With r2SCAN+rVV10, we obtain for Ge34S30Sb13Te23 glass (remark: a learned potential made the glass) a high-frequency dielectric constant of 14.6 and a static permittivity ε_s of 33.1.